Q: What does r2SCAN give for cubic MnCoCuZn in F-43m?
A: The color coordinate L* is 80, the CIE a* is -6, the CIE b* is 15 and the CIELAB chroma C* is 16.

Task: estimate the r2SCAN result for Ca3Pd3Ga2 in Cmcm.
Answer: color coordinate L* 84, CIE a* -3, CIE b* 12 and CIELAB chroma C* 12

Task: estimate the r2SCAN result for tetragonal Sr2Rh6As5 in I4/mmm.
Answer: color coordinate L* 76, CIE a* 0.00, CIE b* 5 and CIELAB chroma C* 5

Q: What does r2SCAN give for tetragonal Sr2CuAu4Sn3 in P-4m2?
A: The color coordinate L* is 82, the CIE a* is -6, the CIE b* is 2 and the CIELAB chroma C* is 6.

Q: What does r2SCAN give for tetragonal HfCr2Al5 in I4/mmm?
A: The color coordinate L* is 79, the CIE a* is -2, the CIE b* is 2 and the CIELAB chroma C* is 2.

Task: estimate the r2SCAN result for ThCoC2 in Amm2.
Answer: color coordinate L* 73, CIE a* 0.00, CIE b* 2 and CIELAB chroma C* 2

Q: What does r2SCAN give for orthorhombic TiPt4Zn3 in Pmma?
A: The color coordinate L* is 78, the CIE a* is 0.00, the CIE b* is 0.00 and the CIELAB chroma C* is 0.00.

Task: estimate the r2SCAN result for Ni2In3 in P-3m1.
Answer: color coordinate L* 76, CIE a* 2, CIE b* 3 and CIELAB chroma C* 4